Calculated properties

Q: What does rev-vdW-DF2 give for the reaction Ti(cyclo[CCHCHCHCH])(CH3)2(Cp)* → Ti(CH3)2(Cp)* + cyclo[CCHCHCHCH]* on N/Ti-terminated TiN(100) (remark: this method missed its lab check; only an estimate, as no saddle converged)?
A: The activation barrier from the adsorbed reactant is 0.65 eV.

Task: estimate the rev-vdW-DF2 result for the conversion of the adsorbed aluminum complex Al(acac)(CH₃) to Al(CH₃)* and acac* on RhAl(110) terminated by a plane of aluminum and rhodium atoms (acac: acetylacetonate) (remark: this method missed its lab check).
Answer: activation barrier from the adsorbed reactant 1.50 eV

Q: What does rev-vdW-DF2 give for the reaction Ir(C₂H₄)₂* → Ir(C₂H₄)* + C₂H₄* on Si-terminated IrSi(011) (axes b < a < c) (remark: this method missed its lab check; only an estimate, as no saddle converged)?
A: The activation barrier from the adsorbed reactant is 1.27 eV.

Task: estimate the optB88-vdW//rev-vdW-DF2 result for the Rh(CH₂CHCH₂)(CH₂CHCH)* → Rh(CH₂CHCH₂)* + CH₂CHCH* reaction on silicon-terminated MnP-type RhSi(011) (axes b < a < c) (remark: the same calculation in rev-vdW-DF2 missed its lab check; the saddle has no imaginary mode on a rigid slab; the barrier may be too low, as DFT didn't follow the whole path).
Answer: activation barrier from the adsorbed reactant 0.43 eV

Task: estimate the rev-vdW-DF2 result for BCl* dissociation to B* and Cl* on the W(110) surface (remark: this method missed its lab check).
Answer: activation barrier from the adsorbed reactant 0.54 eV

Q: What does RPBE//rev-vdW-DF2 give for the reaction SiCl₃N(CH₃)₂(a) → SiCl₂N(CH₃)₂(a) + Cl(a) on PtSi(011), Si termination, b < a < c axis convention (remark: the reactant is unbound in this method, so this means little)?
A: The activation barrier from the adsorbed reactant is 0.70 eV.

Q: What does optB88-vdW//rev-vdW-DF2 give for MoOCl₄* → MoCl₄* + O* on Mo(110) precovered with 5.3 NH/nm² (1.12 nm² cell) (remark: the same calculation in rev-vdW-DF2 missed its lab check on clean surfaces' barriers; the layer rearranges into a higher form than its reference, and a lower one may exist; a pose with a barely broken bond is lower; an adsorbed state may be short-lived; it may split as it lands)?
A: The activation barrier from the adsorbed reactant is 0.14 eV.

Task: estimate the rev-vdW-DF2 result for CH₃OH* → CH₃O* + H* on the Si-terminated Mo₃Si(110) surface (remark: this method missed its lab check).
Answer: activation barrier from the adsorbed reactant 0.77 eV and energy of the transition state relative to the gas-phase reactant 0.02 eV

Task: estimate the RPBE//rev-vdW-DF2 result for the reaction NHN* → NH* + N* on Ru(10-11).
Answer: activation barrier from the adsorbed reactant 0.49 eV

Q: What does optB88-vdW//rev-vdW-DF2 give for Al(N(CH₃)₂)2F* decomposition to Al(N(CH₃)₂)2* + F* on the Al termination of RuAl(100) (remark: the same calculation in rev-vdW-DF2 missed its lab check)?
A: The activation barrier from the adsorbed reactant is 1.18 eV and the energy of the transition state relative to the gas-phase reactant is -2.30 eV.

Q: What does rev-vdW-DF2 give for the reaction Cu(iPr-amd)* → Cu* + iPr-amd* on Al-terminated θ-CuAl2(001) precovered with 15.9 Al per nm² (1.83 nm² cell, iPr-amd: N,N'-diisopropylacetamidinate) (remark: this method missed its lab check on clean surfaces' barriers; the barrier may be too high, as the path starts above the reactants' lowest state; the saddle has no imaginary mode on a rigid slab)?
A: The activation barrier from the adsorbed reactant is 0.36 eV, the energy of the transition state relative to the gas-phase reactant is -4.25 eV and the energy of the transition state less that on the clean surface, both relative to the gas is -0.56 eV.

Task: estimate the r2SCAN+rVV10//rev-vdW-DF2 result for the elementary step CHCHO* + * → CHCO* + H* on Rh(211) (remark: the same calculation in rev-vdW-DF2 missed its lab check; the slab's lower magnetic state isn't used).
Answer: activation barrier from the adsorbed reactant 0.72 eV

Task: estimate the r2SCAN+rVV10//rev-vdW-DF2 result for the reaction Mo((CH3)3CN)2(N(CH3)2)2(NH3)* → Mo((CH3)3CN)2(HN(CH3)2)(N(CH3)2)(NH2)* on Mo/N-terminated β-Mo2N(001) (remark: the same calculation in rev-vdW-DF2 missed its lab check; the program warned about an electronic state; only an estimate, as no saddle converged; further bonds break past the saddle).
Answer: activation barrier from the adsorbed reactant 1.16 eV

Q: What does rev-vdW-DF2 give for the elementary step CH₃CHI* + * → CH₃CH* + I* on Cu(111) (remark: this method missed its lab check)?
A: The activation barrier from the adsorbed reactant is 0.10 eV.

Task: estimate the rev-vdW-DF2 result for the reaction CH2NH* → CH2* + NH* on Ni/Si-terminated NiSi(010) (axes b < a < c) (remark: this method missed its lab check).
Answer: activation barrier from the adsorbed reactant 1.72 eV and energy of the transition state relative to the gas-phase reactant -0.76 eV

Q: What does rev-vdW-DF2 give for the reaction Co(acac)* → Co* + acac* on Co(0001) (acac: acetylacetonate) (remark: this method missed its lab check; the saddle has no imaginary mode on a rigid slab)?
A: The activation barrier from the adsorbed reactant is 0.54 eV.

Q: What does rev-vdW-DF2 give for the reaction AlH(N(CH3)2)* → Al(N(CH3)2)* + H* on Al-terminated Al3Ti(110) (remark: this method missed its lab check)?
A: The activation barrier from the adsorbed reactant is 0.74 eV.

Task: estimate the rev-vdW-DF2 result for the reaction cyclo[C(CH3)(SiI)CHCHCHCH]* → (MeCp)* + SiI* on Si-terminated ZrSi2(021) (axes c < a < b) (remark: this method missed its lab check).
Answer: activation barrier from the adsorbed reactant 0.23 eV

Q: What does optB88-vdW//rev-vdW-DF2 give for CH₂* → CH* + H* on the Si-terminated NiSi₂(111) surface (remark: the same calculation in rev-vdW-DF2 missed its lab check)?
A: The activation barrier from the adsorbed reactant is 1.55 eV.

Q: What does RPBE//rev-vdW-DF2 give for PH₂(ads) → PH(ads) + H(ads) on Si-terminated tetragonal MoSi₂(112)?
A: The activation barrier from the adsorbed reactant is 0.78 eV.

Q: What does RPBE//rev-vdW-DF2 give for Ta(NH₂)F₃_ads → Ta(HF)(NH)F₂_ads on TaN(10-11) (ε phase, N surface termination)?
A: The activation barrier from the adsorbed reactant is 1.80 eV.

Q: What does r2SCAN+rVV10//rev-vdW-DF2 give for the reaction SiBrCH3* → CH3* + SiBr* on Si-terminated TiSi(210) (axes b < c < a) (remark: the same calculation in rev-vdW-DF2 missed its lab check)?
A: The activation barrier from the adsorbed reactant is 1.42 eV.

Q: What does r2SCAN+rVV10//rev-vdW-DF2 give for the reaction HMe-amd* → Me-amd* + H* on Al/Ni-terminated NiAl(110) (HMe-amd: N,N'-dimethylacetamidine, Me-amd: N,N'-dimethylacetamidinate) (remark: the same calculation in rev-vdW-DF2 missed its lab check)?
A: The activation barrier from the adsorbed reactant is 0.63 eV and the energy of the transition state relative to the gas-phase reactant is -0.94 eV.

Task: estimate the rev-vdW-DF2 result for the elementary step CH₃C(CH₃)OH* + * → CH₃C(CH₂)OH* + H* on Ir(111) (remark: this method missed its lab check).
Answer: activation barrier from the adsorbed reactant 0.46 eV

Q: What does r2SCAN+rVV10//rev-vdW-DF2 give for the reaction COH* → CO* + H* on Si-terminated TaSi2(10-12) (remark: the same calculation in rev-vdW-DF2 missed its lab check)?
A: The activation barrier from the adsorbed reactant is 0.50 eV.

Q: What does optB88-vdW//rev-vdW-DF2 give for Al(C₂H₅)₃Br* → Al(C₂H₅)₃* + Br* on the Al-terminated Al₃Ta(110) surface (remark: the same calculation in rev-vdW-DF2 missed its lab check; the barrier may be too low, as DFT didn't follow the whole path)?
A: The activation barrier from the adsorbed reactant is 0.39 eV.

Task: estimate the RPBE//rev-vdW-DF2 result for the reaction Pt(MeCp)* → Pt* + (MeCp)* on Pt(111).
Answer: activation barrier from the adsorbed reactant 1.51 eV

Q: What does rev-vdW-DF2 give for the reaction Ti(N(CH3)2)4* → Ti(N(CH3)2)3* + N(CH3)2* on Si-terminated C54-TiSi2(111) precovered with 8.8 Cl per nm² (1.82 nm² cell) (remark: this method missed its lab check on clean surfaces' barriers; the surface itself rearranges; an adsorbed state may be short-lived; only a state on top of the layer, and a chemisorbed one may have been missed; the layer rearranges into a higher form than its reference, and a lower one may exist; may include a further rebuilding of the surface; only an estimate, as no saddle converged)?
A: The activation barrier from the adsorbed reactant is 0.76 eV.

Q: What does optB88-vdW//rev-vdW-DF2 give for the reaction BBB* → B2* + B* on Al-terminated γ-TiAl(110) (remark: the same calculation in rev-vdW-DF2 missed its lab check; the saddle has no imaginary mode on a rigid slab; the surface itself rearranges)?
A: The activation barrier from the adsorbed reactant is 1.26 eV.

Task: estimate the rev-vdW-DF2 result for SiClI₃(ads) → SiI₃(ads) + Cl(ads) on Si-terminated tetragonal WSi₂(112) (remark: this method missed its lab check; an adsorbate has partly split).
Answer: activation barrier from the adsorbed reactant 0.39 eV

Task: estimate the optB88-vdW//rev-vdW-DF2 result for the reaction Ir(CH3CH(CH2)CH3)F5* → Ir(CH3C(CH2)CH3)F5* + H* on Al/Ir-terminated IrAl(110) (remark: the same calculation in rev-vdW-DF2 missed its lab check; a bond is so stretched that an adsorbate may be little more than its pieces).
Answer: activation barrier from the adsorbed reactant 0.76 eV